Computed values

At the rev-vdW-DF2 level, Hf2Se4Te2Zr [C2/m] shows a mean density of states in a window of roughly ±0.2 eV centred on EF of 0.174 states/eV per atom.
According to DFT-HSE06, Cu2In3Si2 [C2/m] (remark: doubtful: it relaxed to a cell whose proportions differ from the given one's by over 8%) has a mean density of states in a window of roughly ±0.2 eV centred on EF of 0.326 states/eV per atom.
At the OFR2 level, intermetallic Sr3Zn2Sn2 [Immm] shows a mean density of states in a window of roughly ±0.2 eV centred on EF of 0.431 states/eV per atom.
According to DFT-r2SCAN, NiB4 (nickel boride) [R-3m] (+1.6% biaxial strain in the (0001) plane, other dimensions held) has a mean density of states in a window of roughly ±0.2 eV centred on EF of 0.166 states/eV per atom, an elastic strain energy of 6.063 meV/atom and a mean in-plane normal stress in the tension-positive convention of 7.995 GPa.
According to DFT-PBEsol, MoC (molybdenum carbide) [P-6m2] (on the lattice of VC) has a mean density of states in a window of roughly ±0.2 eV centred on EF of 0.190 states/eV per atom, a mean carrier speed at the Fermi energy of 6.768 10⁵ m/s, a modulus of rigidity (Hill average) of 340.2 GPa, a polycrystalline Young's modulus (Hill) of 857.0 GPa, an elastic stiffness c11 of 923.3 GPa and an elastic stiffness c12 of 391.3 GPa.
According to optB88-vdW, ScIn2S4 [R-3m] has a mean density of states in a window of roughly ±0.2 eV centred on EF of 0.466 states/eV per atom.
According to MVS, InPd6Te [P4/mmm] (+2% uniaxial strain along [110], other dimensions held) has a mean density of states in a window of roughly ±0.2 eV centred on EF of 0.440 states/eV per atom.
At the DFT-PBEsol level, TiCoC2 [P4/nmm] shows a mean density of states in a window of roughly ±0.2 eV centred on EF of 0.552 states/eV per atom.
At the DFT-PBEsol level, intermetallic Fe4Pd3Ni [I4/mmm] shows a mean density of states in a window of roughly ±0.2 eV centred on EF of 0.646 states/eV per atom, a spin polarisation in the vicinity of the Fermi level of -52.86 % and a max. atomic spin moment ms of 2.817 μB.
According to DFT-r2SCAN, ScZrN (scandium zirconium nitride) [P-6m2] has a mean density of states in a window of roughly ±0.2 eV centred on EF of 0.337 states/eV per atom.
At the DFT (LDA) level, C11b AlCr2 [I4/mmm] (+0.5% uniaxial strain along [001]) shows a mean density of states in a window of roughly ±0.2 eV centred on EF of 0.831 states/eV per atom, a mean carrier speed at the Fermi energy of 2.828 10⁵ m/s, an elastic strain energy of 0.233 meV/atom and an axial stress under uniaxial loading (tensile positive) of 1.258 GPa.
According to BEEF-vdW, AgBi2Sb (silver bismuth antimonide) [Pmmm] has a mean density of states in a window of roughly ±0.2 eV centred on EF of 0.481 states/eV per atom.
At the DFT (LDA) level, intermetallic Au4Ni [I4/mmm] shows a mean density of states in a window of roughly ±0.2 eV centred on EF of 0.466 states/eV per atom.
At the BLYP level, La2RhPt3Sn4 [P-4m2] (at 4 GPa) shows a mean density of states in a window of roughly ±0.2 eV centred on EF of 0.664 states/eV per atom.
According to r2SCAN+rVV10, intermetallic Zr2Al3 [Cmcm] has a mean density of states in a window of roughly ±0.2 eV centred on EF of 0.346 states/eV per atom.
According to WC, VNi3Se4 (vanadium nickel selenide) [P-42m] (+2% biaxial strain in the (001) plane) has a mean density of states in a window of roughly ±0.2 eV centred on EF of 1.041 states/eV per atom.
According to HSE12s, Sc6C (scandium carbide) [P-31m] has a mean density of states in a window of roughly ±0.2 eV centred on EF of 1.184 states/eV per atom.
At the MN12-L level, L10 IrNb (+2% uniaxial strain along [001]) shows a mean density of states in a window of roughly ±0.2 eV centred on EF of 0.826 states/eV per atom and a mean carrier speed at the Fermi energy of 6.378 10⁵ m/s.
At the SOGGA level, Sn2PtTe6 [P-3m1] (-3.6% biaxial strain in the (10-10) plane, other dimensions held) shows a mean density of states in a window of roughly ±0.2 eV centred on EF of 0.481 states/eV per atom.
At the DFT-PBEsol level, N3OTi4 [Cmmm] shows a mean density of states in a window of roughly ±0.2 eV centred on EF of 0.393 states/eV per atom.
According to MS-PBEl, Ta3WS6 [R3] (+2.4% uniaxial strain along [11-20]) has a mean density of states in a window of roughly ±0.2 eV centred on EF of 0.495 states/eV per atom.
At the DFT-r2SCAN level, SnGe (tin germanide) [C2/m] (-1.2% biaxial strain in the (010) plane) shows a mean density of states in a window of roughly ±0.2 eV centred on EF of 0.390 states/eV per atom.
At the DFT-PBEsol level, intermetallic Nb2TaMo [Fm-3m] shows a mean density of states in a window of roughly ±0.2 eV centred on EF of 1.053 states/eV per atom and a mean carrier speed at the Fermi energy of 6.080 10⁵ m/s.
At the SCAN level, TiNbSi4 (titanium niobium silicide) [F222] (-3.6% uniaxial strain along [010]) shows a mean density of states in a window of roughly ±0.2 eV centred on EF of 0.244 states/eV per atom.